First-principles data

[r²SCAN+D3(BJ)] orthorhombic VCaO3: mean density of states in a window of roughly ±0.4 eV centred on EF = 0.399 states/eV per atom
[rev-vdW-DF2] SnLa5Te4 (I4/m): mean density of states in a window of roughly ±0.4 eV centred on EF = 0.503 states/eV per atom
[BEEF-vdW] Pt4YCa3 (I4/mmm), neutral yttrium on the calcium site (YCa) (8-fold site), 32-atom cell (remark: doubtful): mean density of states in a window of roughly ±0.4 eV centred on EF = 0.333 states/eV per atom
[DFT-r2SCAN] ordered Sr0.5Ca0.5Pt4B (P6/mmm), carbon-on-boron substitution (CB), 16.7% C: mean density of states in a window of roughly ±0.4 eV centred on EF = 0.456 states/eV per atom
[DFT-PBEsol] ordered Ta0.5Nb0.5Se4 (P422), sulfur-on-selenium substitution (SSe), 6.25% S (remark: doubtful: the cells may differ in a second way, such as a distortion that only some of them made, so their differences needn't come from the stated change): mean density of states in a window of roughly ±0.4 eV centred on EF = 0.262 states/eV per atom
[DFT-r2SCAN] La2PdAgGe2 (P-6m2), neutral N interstitial, 24-atom cell: mean density of states in a window of roughly ±0.4 eV centred on EF = 0.540 states/eV per atom
[BEEF-vdW] Al6Ni3Co2Rh (P4/mmm): mean density of states in a window of roughly ±0.4 eV centred on EF = 0.452 states/eV per atom, DOS spin polarization near EF = 6.22 %, largest atomic spin magnetic moment = 0.542 μ_B
[DFT-PBEsol] La4P3F (Cmmm), oxygen-on-phosphorus substitution (OP) (site 1 of 2), 1 in 12: mean density of states in a window of roughly ±0.4 eV centred on EF = 0.434 states/eV per atom
[v2-sregTM] Mo2Ti3WC6 (C2/m), neutral carbon-site vacancy (VC) (next to 2 Mo, 3 Ti and 1 W), 36-atom cell: mean density of states in a window of roughly ±0.4 eV centred on EF = 0.353 states/eV per atom
[DFT-r2SCAN] Ni7Co5Fe4 (P2/m), neutral iron-site vacancy (VFe) (site 3 of 4), 32-atom cell: mean density of states in a window of roughly ±0.4 eV centred on EF = 0.712 states/eV per atom, DOS spin polarization near EF = -62.90 %, total spin moment ms of the cell = 48.36 μ_B, largest atomic spin magnetic moment = 3.087 μ_B
[DFT-PBEsol] Sn6Ru4Gd (I-42m): mean density of states in a window of roughly ±0.4 eV centred on EF = 0.593 states/eV per atom, DOS spin polarization near EF = -2.77 %, largest atomic spin magnetic moment = 6.979 μ_B
[r²SCAN+D3(BJ)] Al2Cu3Ti5 (P3m1), neutral aluminum on the titanium site (AlTi) (site 2 of 5), 40-atom cell: mean density of states in a window of roughly ±0.4 eV centred on EF = 0.730 states/eV per atom
[DFT-PBEsol] CuBaSO (Pmmm): mean density of states in a window of roughly ±0.4 eV centred on EF = 0.425 states/eV per atom, mixing enthalpy with respect to P4/mmm BaCuO2 and P4/mmm BaCuS2 = 209.2 meV atom⁻¹, shear modulus (VRH average) = 24.60 GPa, VRH Young's modulus = 66.35 GPa, Poisson's ratio νH in the Hill approximation = 0.348, longitudinal sound velocity vl (polycrystalline) = 4.494 km/s
[DFT-r2SCAN] RhCo6Ni2Al3 (Fmmm), neutral N interstitial, 36-atom cell: mean density of states in a window of roughly ±0.4 eV centred on EF = 0.713 states/eV per atom, DOS spin polarization near EF = -52.69 %, total spin moment ms of the cell = 33.49 μ_B, largest atomic spin magnetic moment = 1.926 μ_B
[DFT (LDA)] Sc2AsO (R-3m), silicon-on-arsenic substitution (SiAs), 1 in 7: mean density of states in a window of roughly ±0.4 eV centred on EF = 0.395 states/eV per atom
[DFT-r2SCAN] Pd3Se2 (R32), neutral palladium on the selenium site (PdSe), 45-atom cell: mean density of states in a window of roughly ±0.4 eV centred on EF = 0.492 states/eV per atom
[DFT-HSE06] TaWS2Se2, neutral S vacancy (next to 2 Ta and 1 W) in a sheet, 36-atom cell (remark: doubtful: the average over energy may be far from the value at the Fermi level itself, and can even change the other way): mean density of states in a window of roughly ±0.4 eV centred on EF = 0.150 states/eV per atom
[DFT-HSE06] Au3PdLa2Ge4 (P4mm), silver-on-gold substitution (AgAu) (5-fold site), 1 in 12: mean density of states in a window of roughly ±0.4 eV centred on EF = 0.320 states/eV per atom
[MS-B86bl] CrV3 (P4/mmm), manganese-on-chromium substitution (Mn_Cr), 1 in 8: mean density of states in a window of roughly ±0.4 eV centred on EF = 1.340 states/eV per atom
[DFT-HSE06] RuRhPtAl3 (Amm2), neutral Rh-on-Pt antisite, 24-atom cell: mean density of states in a window of roughly ±0.4 eV centred on EF = 0.160 states/eV per atom
[DFT-HSE06] Sn2Si6C7Ge (Cm), neutral silicon-site vacancy (VSi) (site 3 of 6), 32-atom cell (remark: doubtful: the cell, or its vacuum, may be too small for this result): mean density of states in a window of roughly ±0.4 eV centred on EF = 0.166 states/eV per atom
[HSE12s] NbSn5 (Pmma), neutral O interstitial, 24-atom cell: mean density of states in a window of roughly ±0.4 eV centred on EF = 0.369 states/eV per atom
[DFT-r2SCAN] VHf6As2 (P31m), zirconium-on-hafnium substitution (Zr_Hf) (12-fold site), 1 in 18: mean density of states in a window of roughly ±0.4 eV centred on EF = 0.715 states/eV per atom
[SOGGA11] IrK2O4 (C2/m): mean density of states in a window of roughly ±0.4 eV centred on EF = 0.489 states/eV per atom, DOS spin polarization near EF = 42.06 %
[DFT-HSE06] WTaSi4 (C2/m), neutral tantalum-site vacancy (VTa), 36-atom cell: mean density of states in a window of roughly ±0.4 eV centred on EF = 0.233 states/eV per atom
[HSE12s] Mo4Ti4C3N5 (P3m1), boron-on-nitrogen substitution (BN) (site 3 of 5), 6.67% B: mean density of states in a window of roughly ±0.4 eV centred on EF = 0.410 states/eV per atom
[vdW-DF2] TiCaSb2 (R3m): mean density of states in a window of roughly ±0.4 eV centred on EF = 0.556 states/eV per atom
[HISS+SOC] Ru3TiSc2Si3 (Cm): mean density of states in a window of roughly ±0.4 eV centred on EF = 0.221 states/eV per atom
[DFT-HSE06] La6P5S (C2/m): mean density of states in a window of roughly ±0.4 eV centred on EF = 0.167 states/eV per atom
[MVS] ordered LaHf0.5Zr0.5Pt (C2/c), neutral platinum on the hafnium site (PtHf), 24-atom cell: mean density of states in a window of roughly ±0.4 eV centred on EF = 0.918 states/eV per atom
[r²SCAN+rVV10] Nb4WSe10 (Cm), neutral Se vacancy (site 3 of 10), 45-atom cell: mean density of states in a window of roughly ±0.4 eV centred on EF = 0.626 states/eV per atom
[DFT (LDA)] PtCaRa2O6 (Fm-3m), neutral interstitial oxygen (O_i), 40-atom cell: mean density of states in a window of roughly ±0.4 eV centred on EF = 0.615 states/eV per atom